DFT results

| Compound | Symmetry | expt. | Functional | Remark | Result |
|---|---|---|---|---|---|
| Cs2K2Ni3In5 | P-3m1 | - | r2SCAN | - | calculated band gap 0.00 eV |
| SrCuAl2Si | P4/nmm | - | PBE | - | magnetic moment 0.00 μB/atom |
| Na3PO4 | Fm-3m | - | r2SCAN | - | magnetic moment 0.00 μB/atom |
| Ca2YTaO6 | R3 | - | r2SCAN | - | volume 13.7 Å³/atom |
| Cu4Co5O9 | P1 | - | r2SCAN+U | - | formation energy -1.00 eV/atom |
| Cu2TaPN4 | I-4 | - | r2SCAN+rVV10 | - | formation energy -0.53 eV/atom |
| Cu2O3 | R-3c | - | r2SCAN | - | calculated least direct gap 0.72 eV |
| bromargyrite (AgBr) | - | electronic permittivity 4.62 (NaCl type) | r2SCAN | - | electronic permittivity by r2SCAN 5.37 |
| MnPb8O | Pmmn | - | r2SCAN | - | volume 27.8 Å³/atom |
| K4TiMn2As4 | P-42c | - | r2SCAN+rVV10 | - | magnetic moment 0.00 μB/atom |
| Li3Mg2Sn | P63/mmc | - | PBE | - | density 2.63 g/cm³; energy above competing phases 58 meV/atom; cohesive energy 2.05 eV/atom; states at Fermi level 0.31 per eV per atom |
| ZrPtGe | Pnma | - | the RPA on formation and cohesion (on PBEsol's orbitals) | from hcp Zr | formation energy by the RPA -1.07 eV per atom |
| LiZnHB2O5 | P1 | - | HSE06 | - | calculated least direct gap 6.21 eV; density 3.04 g/cm³; energy above competing phases 55 meV/atom |
| CsCuZnSe2 | I4/m | - | r2SCAN | - | magnetic moment 0.00 μB/atom |
| GeIBr2 | C2/m | - | r2SCAN+rVV10 | - | density 3.96 g/cm³; energy above competing phases 19 meV/atom; cohesive energy 2.61 eV/atom |
| CsCuCl3 | Pbcn | CsCuCl3 (hexagonal, P6122): optical gap 2.2 eV (film, 298 K, direct, UV-Vis Tauc plot) | r2SCAN | - | calculated band gap 0.97 eV |